Formula; Space group; System; Method; Remark; Result
Sc₂In₂S; R3̄m; -; PBEsol; -; density of states within about 0.4 eV of the Fermi level 0.611 states/eV per atom
Hf₂Nb₂VC₅; R3m; substitutional titanium on the vanadium site, 1 out of 4; r2SCAN; -; density of states within about 0.4 eV of the Fermi level 0.317 states/eV per atom
Zr₂TaRh; P4/mmm; substitutional tin on the tantalum site, 1 out of 8; BEEF-vdW; -; density of states within about 0.4 eV of the Fermi level 0.921 states/eV per atom
Ru₂IrSi₃; P4/mmm; -; TPSS; -; density of states within about 0.4 eV of the Fermi level 0.542 states/eV per atom
Cu3AlS4; I-42m; neutral Al-on-Cu antisite (site 1 of 2), 40-atom cell; optB88-vdW; -; density of states within about 0.4 eV of the Fermi level 0.561 states/eV per atom
WGe2; P6222; -; r2SCAN; -; "density of states within about 0.4 eV of the Fermi level 0.276 states/eV per atom; shear modulus (Hill average) 108.6 GPa; Young's modulus (Hill average) 273.5 GPa; elastic constant C11 317.6 GPa; elastic constant C12 84.18 GPa; elastic constant C13 135.7 GPa"
MnPd4Cu3; P4/mmm; Ag substituting for Cu (site 2 of 3), 1 in 12; N12; not the ground state; "density of states within about 0.4 eV of the Fermi level 0.392 states/eV per atom; spin polarisation near the Fermi level 2.75 %; net spin moment of the cell 18.29 μB; largest spin moment on one atom 3.833 μB"
Ba₄CaSn₃O₁₂; Im3̄m; -; r2SCAN; -; density of states within about 0.4 eV of the Fermi level 0.726 states/eV per atom